DFT results

Zr₂MgSe₄ (P2/m, no. 10)
functional: r²SCAN
mean net atomic charge of Mg from Bader analysis: 1.68 e
mean net atomic charge of Zr from Bader analysis: 1.80 e
mean net atomic charge of Se from Bader analysis: -1.32 e

Cs2NaMo3F12 (R-3m)
functional: r2SCAN+U shifted to the HSE06 gap
refractive index in the long-wavelength limit: 1.53
electronic contribution to the dielectric constant: 2.35
n(589 nm): 1.55
long-wavelength birefringence: 0.028
double refraction for 589 nm light: 0.029
Abbe number V_d: 53

Ba2YAg3Bi4 (P-4m2)
functional: r2SCAN+rVV10
Re(ε) at 633 nm: 5.6
imaginary relative permittivity (2nk) at 633 nm: 14

PaCsS₃ (Pm3̄m, no. 221)
functional: r2SCAN+rVV10 shifted to the HSE06 gap
refractive index in the long-wavelength limit: 2.63
electronic contribution to the dielectric constant: 6.93
n(589 nm): 3.87
direct absorption edge (α = 1 μm⁻¹): 2.09 eV
calculated blueshift of the absorption onset from the bandgap: 0.00 eV
direct absorption edge (α = 10 μm⁻¹): 2.15 eV

AlPtTe₄ (C2/m, no. 12)
functional: r2SCAN+rVV10
occupied Te 5p band center relative to the Fermi level: -3.01 eV

RuBr₄ (Cmmm, no. 65)
functional: r2SCAN+rVV10
V/N: 27 A^3/atom

Zr3GeCN (P-3m1)
functional: r²SCAN
modulus of rigidity (G): 102 GPa
Young's modulus E: 258 GPa
transverse contraction ratio: 0.26
density ρ: 6.89 g/cm³
bulk modulus under hydrostatic loading: 181 GPa
universal elastic anisotropy index: 0.18

CrMgP₂O₇ (P2₁/c, no. 14)
functional: r2SCAN+U
electron density-of-states effective mass: 13 m_0
conduction-band effective DOS at room temperature: 1.1e+21 cm⁻³
ΔE to next CB (same spin): 0.00 eV
hole effective mass: 18 m_0
density of states effective mass of holes: 17 m_0
VB effective density of states at room temperature: 1.8e+21 cm⁻³